At the r2SCAN+rVV10 level, the reaction TiCl4* → Ti vacancy + TiCl4(g) at a top Ti atom (originally bonded to 4 O and 2 F) on fluorinated anatase TiO2(101) with an F coverage of 10.3 nm⁻² (surface unit cell of 1.16 nm²) (remark: not checked against measurements; a state may be metastable) shows an E_des(etch product) of 2.04 eV.
At the RPBE//r2SCAN+rVV10 level, the reaction ZrH4* → Zr vacancy + ZrH4(g) at a top Zr atom (originally bonded to 6 F) on (100)-oriented β-ZrF4 surface (surface unit cell of 1.54 nm²) (remark: not checked against measurements) shows an E_des(etch product) of 1.66 eV.